Simulation summary

optB88-vdW gives Pb2TiHfO6 in Pmm2 (remark: doubtful) a hole mass (harmonic mean over directions) of 0.534 m_e. optB88-vdW predicts that rhombohedral BiSb3Se3Te3 in R3m (remark: doubtful: the gap is so narrow that the bands may be inverted) has a hole mass (harmonic mean over directions) of 0.215 m_e. DFT-PBE predicts that monoclinic InCu7O4 in P2/m (under uniaxial strain of +3% in the [001] direction, other dimensions fixed) (remark: doubtful) has a hole mass (harmonic mean over directions) of 1.072 m_e and an energy relative to the unstrained cell of 4.160 meV/atom. LAK predicts that orthorhombic SnGeSi2O8 in Immm (ε_[100] = +1%, uniaxial) has a hole mass (harmonic mean over directions) of 1.379 m_e, an energy relative to the unstrained cell of 1.127 meV/atom and a uniaxial stress, positive in tension of 4.243 GPa. DFT (LDA) gives M'-yttrium tantalate in P2/c ((010) in-plane biaxial strain of -1%) a hole mass (harmonic mean over directions) of 2.027 m_e. DFT-PBE predicts that monoclinic Ga3PAs2 in Cm (ε_[001] = +1.2%, uniaxial) has a hole mass (harmonic mean over directions) of 0.104 m_e, an energy relative to the unstrained cell of 0.897 meV/atom and a uniaxial stress, positive in tension of 1.148 GPa. DFT-PBEsol predicts that monoclinic Sc2GeSiO7 in Cm (remark: doubtful) has a hole mass (harmonic mean over directions) of 2.901 m_e. DFT-r2SCAN gives cubic SrCaHfTiO6 in F-43m (remark: doubtful) a hole mass (harmonic mean over directions) of 1.209 m_e. DFT (LDA) gives tetragonal ordered Ge0.2Si0.8C in I-4 (ε_[110] = -2%, uniaxial) a hole mass (harmonic mean over directions) of 0.508 m_e, an energy relative to the unstrained cell of 5.347 meV/atom and a uniaxial stress, positive in tension of -8.244 GPa. PBEsol+D3 predicts that trigonal ordered GaSe0.25S0.75 in P3m1 ((0001) in-plane biaxial strain of +0.5%) has a hole mass (harmonic mean over directions) of 0.307 m_e, an energy relative to the unstrained cell of 0.315 meV/atom and a mean in-plane stress, positive in tension of 0.650 GPa. PBE+D3(BJ) predicts that a nanosheet of ordered InSe0.5S0.5 has a hole mass (harmonic mean over directions) of 3.084 m_e and a mean in-plane Young's modulus of the sheet of 52.52 N/m. GFN1-xTB (tight binding) gives orthorhombic AlB3N4 in Pmm2 (P = 3 GPa) (remark: doubtful) a hole mass (harmonic mean over directions) of 1.333 m_e.